DFT results

Compound; Symmetry; Case; Functional; Remark; Result
PrY3S6; P21/m; at 600 K; r2SCAN meta-GGA; -; "lattice thermal conductivity 1.8 W/(m K); isotopically pure lattice thermal conductivity 1.8 W/(m K); lattice thermal conductivity in 100 nm grains 1.5 W/(m K); lattice thermal diffusivity 1.1 mm²/s; isochoric heat capacity 1.70 MJ/(m³ K); heat capacity weighted anharmonic linewidth percent of frequency 3.4"
Ba2LaAlTe5; Cmc21; at 300 K; r²SCAN+rVV10; -; "lattice thermal conductivity 1.2 W/(m K); isotopically pure lattice thermal conductivity 1.2 W/(m K); lattice thermal conductivity in 100 nm grains 0.94 W/(m K); lattice thermal diffusivity 1.1 mm²/s; isochoric heat capacity 1.09 MJ/(m³ K); heat capacity weighted anharmonic linewidth percent of frequency 1.5"
Ca5As4; Cmce; at 300 K; r²SCAN+rVV10; -; "lattice thermal conductivity (a) 1.9 W/(m K); lattice thermal conductivity (b) 1.7 W/(m K); lattice thermal conductivity (c) 2.1 W/(m K)"
Y3ONTe2; Pnma; at 300 K; r2SCAN meta-GGA; -; "lattice thermal conductivity (a) 1.4 W/(m K); lattice thermal conductivity (b) 4.9 W/(m K); lattice thermal conductivity (c) 1.9 W/(m K)"
marcasite-type ruthenium dinitride; -; at 600 K; r2SCAN meta-GGA; "metallic, and in good metals electrons carry most of the heat; by r2SCAN, their part is 23 W/(m K) at 300 K; the lattice part leaves out scattering by electrons, so may be too high"; "lattice thermal conductivity 13 W/(m K); isotopically pure lattice thermal conductivity 13 W/(m K); lattice thermal conductivity in 100 nm grains 9.7 W/(m K); lattice thermal diffusivity 3.2 mm²/s; isochoric heat capacity 4.07 MJ/(m³ K); heat capacity weighted anharmonic linewidth percent of frequency 3.4"
AgPd2S3; P-3m1; at 300 K; r2SCAN meta-GGA; -; "lattice thermal conductivity 1.7 W/(m K); isotopically pure lattice thermal conductivity 1.7 W/(m K); lattice thermal conductivity in 100 nm grains 1.4 W/(m K); lattice thermal diffusivity 0.83 mm²/s; isochoric heat capacity 2.05 MJ/(m³ K); heat capacity weighted anharmonic linewidth percent of frequency 2.2"
SrAl4O7; C2/c; at 600 K; r2SCAN meta-GGA; -; "lattice thermal conductivity (a) 3.9 W/(m K); lattice thermal conductivity (b) 3.8 W/(m K); lattice thermal conductivity (c) 5.8 W/(m K)"
scandium tantalate (ScTaO4); P21/c; at 600 K; r2SCAN meta-GGA; -; "lattice thermal conductivity (a) 3.6 W/(m K); lattice thermal conductivity (b) 4.1 W/(m K); lattice thermal conductivity (c) 5.4 W/(m K)"